near-interface V_O in a SiO2/Si3N4 stack (0.4 Å deep in a-SiO2 from interface 1, bonded to 2 Si, for EF at the valence band edge of a-Si3N4 and O2 molecules as the reservoir) was studied in DFT (r2SCAN) (remark: one site in one model; not checked against measurements), where its formation energy (charge +1) equals 6.37 eV and its formation energy (charge 0) equals 5.40 eV. the cyclic adsorbate cyclo[CCHCHCHCHCH] on a Mo(321) slab was studied in RPBE//rev-vdW-DF2 (remark: the same calculation in rev-vdW-DF2 missed its lab check), where its formation energy (against CH4(g) and H2(g)) equals 6.72 eV. Al(acac)Cl adsorbed on Al/Ni-terminated NiAl(110) (acac: acetylacetonate) was studied in r²SCAN+rVV10//rev-vdW-DF2 (remark: the same calculation in rev-vdW-DF2 missed its lab check), where its formation energy (against Al(s), CH4(g), H2O(g), HCl(g) and H2(g)) equals 1.40 eV. Within RPBE//rev-vdW-DF2, SiH2N(C(CH3)(NCH(CH3)2))(CH(CH3)2) adsorbed on Ni/Si-terminated NiSi(010) (axes b < a < c) (remark: the same calculation in rev-vdW-DF2 missed its lab check) is found to have a formation energy (against CH4(g), NH3(g), SiH4(g) and H2(g)) of 7.59 eV. Cl interstitial in amorphous In-Zn-O (In:Zn = 1:3) (at a site where it rests at charge -1 as a chloride ion, with Cl bonded to Zn at 2.51 Å, Zn at 2.53 Å, In at 2.71 Å, Zn at 2.75 Å, Fermi level at the conduction band minimum, against ½Cl2) was studied in DFT (r2SCAN) (remark: a learned potential made the glass; not checked against measurements; one site in one model), where its formation energy (charge -1) equals -0.44 eV. Within HSE06 (relaxed in HSE06), missing oxygen atom in amorphous In-Ga oxide with an In-to-Ga atomic ratio of 1:2 (mean over sites, Fermi level at the conduction band minimum, against ½O2) (remark: a learned potential made the glass; not checked against measurements) is found to have a formation energy (charge +2) of 3.85 eV. Within RPBE//rev-vdW-DF2, cyclic surface species [C(CHCH3)CCCHCH] on the Si termination of NiSi2(111) (remark: the same calculation in rev-vdW-DF2 missed its lab check) is found to have a formation energy (against CH4(g) and H2(g)) of 9.67 eV. one F atom replacing one O atom in amorphous In-Zn oxide (In:Zn atomic ratio 1:5) (O site originally coordinated by Zn (1.94 Å) and two In (2.09, 2.25 Å), EF at the CBM, referenced to ½F2 and ½O2) was studied in hybrid DFT (HSE06) (remark: a learned potential made the glass; not checked against measurements; one site in one model; may include the glass's own relaxation), where its formation energy (charge +1) equals -1.49 eV.